DD-PBE0 on HSE06 geometries gives the Mg-W pair (Mg<sub>Zn</sub>–W<sub>In</sub>) in ZnGaInO<sub>4</sub> [P2/m] (Ga and Zn ordered in rows, charge +2, spin 1/2, on the In site with 6 O at a mean 2.19 Å, about C1 symmetry, nucleus: W with 6 O at 1.92 to 2.04 Å, part of the defect and with the most spin) (remark: transition-metal guests' couplings missed their lab check; sensitive to the k-mesh; the orbital term is left out, and may be large; the isotropic part lacks core polarization) a dipolar hyperfine constant T(¹⁸³W) (A∥ = A<sub>iso</sub> + 2T) of -33.4 MHz.